Crystal; Space group; Case; Method; Remark; Result
diamond cubic Si; Fd-3m; Fe_i-H_i, +1 charge state, spin-1, near-Cs symmetry; HSE06; -; "net spin on all the Fe atoms 2.39 electrons; net spin on all the H atoms -0.09 electrons; net spin on all the Si atoms -0.31 electrons"
rutile TiO2; P4_2/mnm; Fe_Ti center, q = +1, S = 3/2, approximately C_2v symmetry; HSE06; "this charge is never the stable one; the ground state is unsure"; "net spin on all the Fe atoms 2.84 electrons; net spin on all the O atoms 0.14 electrons; net spin on all the Ti atoms 0.02 electrons"
monoclinic HfO2; -; Fe_Hf center, q = 0, S = 2, approximate C1 symmetry; DD-PBE0 on HSE06 geometries; the ground state is unsure; "net spin on all the Fe atoms 3.72 electrons; net spin on all the Hf atoms 0.03 electrons; net spin on all the O atoms 0.25 electrons"
wurtzite GaN; P6_3mc; Fe_Ga center, -1 charge state, spin-2, near-Cs symmetry; PBEsol on HSE06 geometries; not a gapped ground state in this method; "net spin on all the Fe atoms 3.42 electrons; net spin on all the Ga atoms 0.12 electrons; net spin on all the N atoms 0.46 electrons"